When the vacancy–scandium complex (Vac_O–Sc_Hf) in monoclinic HfO2 in P21/c, monoclinic (on the O site with 3 Hf neighbours at a mean 2.08 Å, net spin 1 μB at charge +2 and 0 μB at charge +1) is calculated with HISS, the mass-weighted displacement ΔQ between the charge states (+2/+1) is 3.35 amu^½ Å and the largest displacement of an atom between the charge states (+2/+1) is 0.24 Å.
We ran r2SCAN on N on C's site next to O on C's site in 4H-SiC in P63mc (on the hexagonal site of C and the quasi-cubic site of C, net spin 1 μB at charge 0 and 0 μB at charge -1, in a metastable form at charge 0) (remark: one charge is never the lowest (negative U); it has rearranged away from the named sites) and found that its mass-weighted displacement ΔQ between the charge states (0/-1) is 4.40 amu^½ Å and its largest displacement of an atom between the charge states (0/-1) is 0.89 Å.
When N on O's site in HfZrO4 in Pc (on the O site with 2 Hf + 2 Zr neighbours at a mean 2.19 Å, net spin 1 μB at charge +4 and 0 μB at charge +3) is calculated with r2SCAN (remark: it has rearranged away from the named sites; one charge is never the lowest (negative U)), the mass-weighted displacement ΔQ between the charge states (+4/+3) is 2.89 amu^½ Å and the largest displacement of an atom between the charge states (+4/+3) is 0.15 Å.